| Formula | Symmetry | System | Functional | Remark | Result |
|---|---|---|---|---|---|
| GaCsS2-mC16 | #15 | temperature: 300 | HSE06 | - | lattice thermal conductivity in its best direction at 300 K by the Boltzmann equation in HSE06 3.18 W/(m K); mean lattice thermal conductivity with one isotope of each element at 300 K by the Boltzmann equation in HSE06 1.31 W/(m K); share of the heat-carrying phonons' scattering that is by four-phonon collisions at 300 K by the Boltzmann equation in HSE06 25.7 %; free path beyond which half of the heat is carried at 300 K by the Boltzmann equation in HSE06 6.8 nm; lattice thermal conductivity along a at 300 K by the Boltzmann equation in HSE06 0.72 W/(m K); lattice thermal conductivity along b at 300 K by the Boltzmann equation in HSE06 0.29 W/(m K) |
| magnesium metaborate | #15 | - | HSE06 | - | lattice thermal conductivity in its best direction at 300 K by the Boltzmann equation in HSE06 28.52 W/(m K) |
| spinel MgRh2O4 | Fd-3m | temperature: 300 | HSE06 | - | lattice thermal conductivity in its best direction at 300 K by the Boltzmann equation in HSE06 70.57 W/(m K); mean lattice thermal conductivity with one isotope of each element at 300 K by the Boltzmann equation in HSE06 71.74 W/(m K); share of the heat-carrying phonons' scattering that is by four-phonon collisions at 300 K by the Boltzmann equation in HSE06 3.0 %; free path beyond which half of the heat is carried at 300 K by the Boltzmann equation in HSE06 276.3 nm; lattice thermal conductivity along a at 300 K by the Boltzmann equation in HSE06 70.57 W/(m K); lattice thermal conductivity along b at 300 K by the Boltzmann equation in HSE06 70.57 W/(m K) |
| CuCd2AlSe4 | I-4 | - | HSE06 | - | lattice thermal conductivity in its best direction at 300 K by the Boltzmann equation in HSE06 4.26 W/(m K) |
| Mo2O3 | R-3c | temperature: 300 | HSE06 | without scattering by spins, k-mesh untested | lattice thermal conductivity in its best direction at 300 K by the Boltzmann equation in HSE06 16.09 W/(m K); mean lattice thermal conductivity with one isotope of each element at 300 K by the Boltzmann equation in HSE06 8.60 W/(m K); lattice thermal conductivity along a at 300 K by the Boltzmann equation in HSE06 4.58 W/(m K); lattice thermal conductivity along b at 300 K by the Boltzmann equation in HSE06 4.58 W/(m K); lattice thermal conductivity along c at 300 K by the Boltzmann equation in HSE06 16.09 W/(m K) |
| FeSrTeO6 | #5 | temperature: 300 | HSE06 | without scattering by spins | lattice thermal conductivity in its best direction at 300 K by the Boltzmann equation in HSE06 7.46 W/(m K); mean lattice thermal conductivity with one isotope of each element at 300 K by the Boltzmann equation in HSE06 6.29 W/(m K); lattice thermal conductivity along a at 300 K by the Boltzmann equation in HSE06 7.36 W/(m K); lattice thermal conductivity along b at 300 K by the Boltzmann equation in HSE06 7.46 W/(m K); lattice thermal conductivity along c at 300 K by the Boltzmann equation in HSE06 3.90 W/(m K) |
| CuAg2GeO4 | #12 | temperature: 300 | HSE06 | without scattering by spins | lattice thermal conductivity in its best direction at 300 K by the Boltzmann equation in HSE06 22.33 W/(m K); mean lattice thermal conductivity with one isotope of each element at 300 K by the Boltzmann equation in HSE06 16.58 W/(m K); lattice thermal conductivity along a at 300 K by the Boltzmann equation in HSE06 18.15 W/(m K); lattice thermal conductivity along b at 300 K by the Boltzmann equation in HSE06 22.33 W/(m K); lattice thermal conductivity along c at 300 K by the Boltzmann equation in HSE06 7.59 W/(m K) |
| wurtzite-derived Mg2SbN3 | Cmc21 | - | HSE06 | - | lattice thermal conductivity in its best direction at 300 K by the Boltzmann equation in HSE06 48.22 W/(m K) |